Simulation summary

At the r2SCAN+rVV10 level, single-layer Bi2Te3 on a V (110) electrode (remark: the sheet didn't stay whole) shows a unrelaxed work of separation of 3.94 J/m², a spacing of 2.12 Å, a work function of the contact of 4.98 eV and a change of vacuum level on adding the sheet of -0.252 eV.